{"compound": "Lu3CuS3Te2", "space_group": "P-62m", "method": "LDA", "energy of formation [eV per atom]": -1.03}
{"compound": "IrO4Pt", "space_group": "P-3m1", "system": "-0.8% equibiaxial strain in (0001)", "method": "PBE+D3(BJ)", "strain normal to the (0001) plane [%]": 0.921}
{"compound": "LaNiO4Sc", "space_group": "I4mm", "system": "at 2 GPa", "method": "GGA-PBEsol", "volume [Å³ per atom]": 11.5}
{"compound": "AsInLi2", "space_group": "P6_3/mmc", "system": "at 2 GPa", "method": "GGA-PBEsol", "lattice constant a [Å]": 4.661, "lattice constant c [Å]": 8.663, "density [g/cm³]": 4.149, "mean distance to the nearest neighbour [Å]": 2.763}
{"compound": "Ba2SnTe4", "space_group": "I4/mmm", "system": "on the lattice of Ba2TiTe4", "method": "GGA-PBEsol", "density of states within about 0.2 eV of the Fermi level [states/eV per atom]": 0.670}
{"compound": "high cristobalite (silica)", "system": "[001] axis strained uniaxially by +2.4%", "measured": "SiO2 (amorphous): electron mass 0.5 m_e (film, tunnelling effective mass, thermally grown thin oxide, Fowler-Nordheim tunnelling)", "method": "PBE+D3(BJ)", "mean electron mass [electron masses]": 0.59}
{"compound": "Ge2MgO6Zn", "space_group": "R3", "system": "-2% equibiaxial strain in (0001)", "method": "rigid-ion Morse (force field)", "volume [Å³ per atom]": 9.5}
{"compound": "As3C3MoNb5", "space_group": "P3m1", "method": "PET-MAD-S 1.6 (machine-learned potential)", "energy of formation [eV per atom]": -0.50}